{"compound": "decomposition of surface-bound CH₃CH₂C to surface-bound CH₃CHC and hydrogen adatom on Rh(100)", "method": "RPBE//rev-vdW-DF2", "activation barrier relative to the adsorbed reactant [eV]": 0.74}
{"compound": "elementary step SiBr₂CH₃* → CH₃* + SiBr₂* over the Si termination of hexagonal MoSi₂(101̄1)", "method": "RPBE//rev-vdW-DF2", "remark": "only an estimate, as no saddle converged", "activation barrier relative to the adsorbed reactant [eV]": 0.97}
{"compound": "reaction Ta((CH3)3CN)(HN(CH3)2)(N(CH3)2)N* → Ta((CH3)3CN)(N(CH3)2)N* + HN(CH3)2* on N-terminated ε-TaN(10-11)", "method": "rev-vdW-DF2", "remark": "this method missed its lab check", "activation barrier relative to the adsorbed reactant [eV]": 0.84}
{"compound": "bond-breaking step N₂H₄* → NH₂NH* + H* on chlorine-precovered ruthenium (0001), 5.9 Cl nm⁻²", "system": "surface cell area 1.02 nm²", "method": "optB88-vdW//rev-vdW-DF2", "remark": "the same calculation in rev-vdW-DF2 missed its lab check on clean surfaces' barriers", "activation barrier relative to the adsorbed reactant [eV]": 1.27, "transition-state energy relative to the separately adsorbed products [eV]": 1.21, "TS energy shift, covered minus clean surface, gas-referenced [eV]": 0.14}
{"compound": "reaction Hf(N(CH3)2)(NH3)(Cp)* → Hf(N(CH3)2)(Cp)* + NH3* on Hf/N-terminated HfN(100)", "method": "r2SCAN+rVV10//rev-vdW-DF2", "remark": "the same calculation in rev-vdW-DF2 missed its lab check", "activation barrier relative to the adsorbed reactant [eV]": 0.33}
{"compound": "Ir(acac)(CO)₂* → Ir(CH₃C(O)CC(CH₃)O)(CO)₂* + H* on Ir(111) with 15.5 preadsorbed Zn atoms per nm²", "system": "1.61 nm² cell, acac: acetylacetonate", "method": "RPBE//rev-vdW-DF2", "remark": "the reactant is unbound in this method, so this means little", "activation barrier relative to the adsorbed reactant [eV]": 3.78}
{"compound": "Al(CH₃)₂Cl* → Al(CH₃)Cl* + CH₃* on iPr-amd-precovered (1.2 nm⁻²) Al/Ni-terminated NiAl(110)", "system": "1.64 nm² cell, iPr-amd: N,N'-diisopropylacetamidinate", "method": "rev-vdW-DF2", "remark": "this method missed its lab check on clean surfaces' barriers; the barrier may be too high, as the path starts above the reactants' lowest state; the saddle has no imaginary mode on a rigid slab", "activation barrier relative to the adsorbed reactant [eV]": 0.43, "transition-state level on the energy profile, with the gas-phase reactant as zero [eV]": -0.49}
{"compound": "reaction Si2Cl6* → 2 SiCl3* on Co/Si-terminated CoSi(100) precovered with 13.7 Si per nm²", "system": "surface cell area 1.17 nm²", "method": "optB88-vdW//rev-vdW-DF2", "remark": "the same calculation in rev-vdW-DF2 missed its lab check on clean surfaces' barriers; the barrier may be too low, as DFT didn't follow the whole path; DFT didn't follow the whole path", "activation barrier relative to the adsorbed reactant [eV]": 0.52, "transition-state level on the energy profile, with the gas-phase reactant as zero [eV]": -0.26}
{"compound": "the reaction N2H4* → 2 NH2* on Mo(110) precovered with 2.3 acac per nm²", "system": "1.75 nm² cell, acac: acetylacetonate", "method": "optB88-vdW//rev-vdW-DF2", "remark": "the same calculation in rev-vdW-DF2 missed its lab check on clean surfaces' barriers; the layer has a lower arrangement that the search missed", "activation barrier relative to the adsorbed reactant [eV]": 0.37}
{"compound": "CoH(PF₃)₄* → Co(PF₃)₄* + H* on I-precovered, Si-terminated CoSi₂(111) (4.7 I/nm²)", "system": "surface cell area 1.49 nm²", "method": "r2SCAN+rVV10//rev-vdW-DF2", "remark": "the same calculation in rev-vdW-DF2 missed its lab check on clean surfaces' barriers", "activation barrier relative to the adsorbed reactant [eV]": 0.84, "transition-state level on the energy profile, with the gas-phase reactant as zero [eV]": 0.27, "TS energy shift, covered minus clean surface, gas-referenced [eV]": -0.09}
{"compound": "elementary step HCO* + * → CH* + O* on Ni₂Al₃(101̄1) with Al termination", "method": "rev-vdW-DF2", "remark": "this method missed its lab check", "activation barrier relative to the adsorbed reactant [eV]": 0.72}
{"compound": "reaction TiCpCl3* → TiCl3* + (Cp)* on Al-terminated γ-TiAl(110) precovered with 7.3 Cl per nm²", "system": "surface cell area 1.37 nm²", "method": "optB88-vdW//rev-vdW-DF2", "remark": "the same calculation in rev-vdW-DF2 missed its lab check on clean surfaces' barriers; the surface itself rearranges; the layer rearranges into a lower form than its reference; the program warned about an electronic state; counts from the reactant's rearranged layer; the search may have missed a lower arrangement of the layer; may include a further rebuilding of the surface; the layer is metastable; a lower path may have been missed; only an estimate, as no saddle converged", "activation barrier relative to the adsorbed reactant [eV]": 2.58}
{"compound": "fragmentation of adsorbed Si₂H₆ into adsorbed SiH₃SiH₂ and one hydrogen adatom on the Si-terminated (111) face of C54 TiSi₂ precovered with fluorine at an areal density of 15.4 atoms/nm²", "system": "surface cell area 1.36 nm²", "method": "r2SCAN+rVV10//rev-vdW-DF2", "remark": "the same calculation in rev-vdW-DF2 missed its lab check on clean surfaces' barriers; the surface itself rearranges; the layer rearranges into a lower form than its reference; it may split as it lands; the layer has a lower arrangement that the search missed; counts from the reactant's rearranged layer; the top may be too high, as its layer is in a higher form than the reactant's; may include a further rebuilding of the surface", "activation barrier relative to the adsorbed reactant [eV]": 1.48}
{"compound": "reaction Al(N(CH3)2)(dmap)* → Al(N(CH3)2)* + dmap* on Al/Cu-terminated η2-CuAl(001) (axes b < c < a)", "system": "dmap: 1-dimethylamino-2-propoxide", "method": "rev-vdW-DF2", "remark": "this method missed its lab check", "activation barrier relative to the adsorbed reactant [eV]": 1.88}
{"compound": "fragmentation SiClCH₃(a) → CH₃(a) + SiCl(a) on (210)-oriented HfSi with silicon termination (axis convention b < c < a)", "method": "RPBE//rev-vdW-DF2", "activation barrier relative to the adsorbed reactant [eV]": 1.41}
{"compound": "the reaction Mo(HN(CH3)2)(N(CH3)2)3(NH2)* → Mo(N(CH3)2)3(NH2)* + HN(CH3)2* on Mo/N-terminated β-Mo2N(001)", "method": "r2SCAN+rVV10//rev-vdW-DF2", "remark": "the same calculation in rev-vdW-DF2 missed its lab check; may include the slab's own magnetism; the barrier may be too low, as DFT didn't follow the whole path", "activation barrier relative to the adsorbed reactant [eV]": 0.80}
{"compound": "the reaction Al(CH3CH(CH2)CH3)2(Cp)* → Al(CH3CH(CH2)CH3)(Cp)* + CH3CH(CH2)CH3* on Al/Rh-terminated RhAl(110)", "method": "optB88-vdW//rev-vdW-DF2", "remark": "the same calculation in rev-vdW-DF2 missed its lab check; an adsorbate's ring lies on the surface, and has nearly left its metal", "activation barrier relative to the adsorbed reactant [eV]": 0.54}
{"compound": "Al(N(CH₃)₂)I* → AlI* + N(CH₃)₂* on the Al-terminated D0_23-ZrAl₃(110) surface", "method": "rev-vdW-DF2", "remark": "this method missed its lab check", "activation barrier relative to the adsorbed reactant [eV]": 0.93}
{"compound": "reaction Si₂Cl₆* → SiCl₂SiCl₃* + Cl* on Ni/Si-terminated NiSi(111) precovered with 1.9 (Cp) per nm²", "system": "surface cell area 1.54 nm²", "method": "rev-vdW-DF2", "remark": "this method missed its lab check on clean surfaces' barriers", "activation barrier relative to the adsorbed reactant [eV]": 0.49, "transition-state level on the energy profile, with the gas-phase reactant as zero [eV]": -0.19}
{"compound": "reaction (Cp)* → CHCHCHCHCH* on Al/Ru-terminated RuAl(110)", "method": "rev-vdW-DF2", "remark": "this method missed its lab check", "activation barrier relative to the adsorbed reactant [eV]": 0.91}
{"compound": "surface reaction SiClN(CH₃)₂_ads → N(CH₃)₂_ads + SiCl_ads on Mo₅Si₃(110), Si termination", "method": "RPBE//rev-vdW-DF2", "activation barrier relative to the adsorbed reactant [eV]": 0.99}
{"compound": "the reaction SiH3N(CH3)2* → N(CH3)2* + SiH3* on Si-terminated IrSi(011) (axes b < a < c) precovered with 3.8 N(CH3)2 per nm²", "system": "1.57 nm² cell", "method": "RPBE//rev-vdW-DF2", "remark": "the layer rearranges into a higher form than its reference, and a lower one may exist; it may split as it lands; only an estimate, as no saddle converged; the reactant is unbound in this method, so this means little", "activation barrier relative to the adsorbed reactant [eV]": 0.22}